First-principles data

tetragonal MgScHf(100) surface [P4/nmm], t_film = 9.5 Å by BEEF-vdW -> WF 3.5 eV
Pd₅SnSe₂, isolated sheet by HSE06 hybrid DFT -> WF 5.1 eV
Y3Ni2CuAl3, (10-10) film, about 12 Å thick (on the ordered crystal's own axes), with La for the outermost Y by r2SCAN meta-GGA -> WF 2.5 eV
hexagonal Ru₃Ir(101̄0) surface [P6₃/mmc], t_film = 9.3 Å by DFT (PBEsol) -> WF 5.2 eV